Computed values

## orthorhombic Na₂FeO₄ (space group Cmcm, #63)
r2SCAN+U results
density: 2.94 g/cm³
energy above competing phases: 127 meV/atom